| compound | space group | functional | isochoric specific heat at 298 K [J/(g K)] |
|---|---|---|---|
| K2Hf3OF12 | No. 166 | r2SCAN meta-GGA | 0.438 |